Calculated properties

1. tetragonal Mn2NiRhN (manganese nickel rhodium nitride) in P4/mmm, no. 123: DFT (r2SCAN) ε″ (interband, 0.5 eV) 68, ε″ (interband, 0.75 eV) 48, ε″ (interband, 1 eV) 37, ε″ (interband, 1.25 eV) 29, ε″ (interband, 1.5 eV) 28, ε″ (interband, 2 eV) 22